Calculated properties

otherwise H-covered Si(001) with a (2×1) reconstruction, reaction Si3H8(g) → Si2H5* + SiH3* (dissociative adsorption) at the two atoms of one dimer (bare Si and bare Si), surface supercell of 2.36 nm² | r2SCAN+rVV10 | Si-Si distance at the transition state (a bond that the reaction forms, shorter of two) 2.65 Å | Si-Si distance at the transition state (a bond that the reaction forms, longer of two) 2.84 Å | d(Si–Si) at the TS (bond cleaved) 2.48 Å | lower bound on the imaginary mode frequency at the first-order saddle point 231 1/cm
adsorbate-free Si0.5Ge0.5(001)-(2×1), reaction Si2H6(g) → Si2H5* + H* (dissociative adsorption) at the two atoms of one dimer (bare Si and bare Si), surface supercell of 2.46 nm² | r2SCAN+rVV10 (remark: one random arrangement of the alloy) | d(Si–Si) at the TS (bond formed) 2.79 Å | d(H–Si) at the TS (bond formed) 1.60 Å | d(Si–H) at the TS (bond cleaved) 1.73 Å | lower bound on the imaginary mode frequency at the first-order saddle point 137 1/cm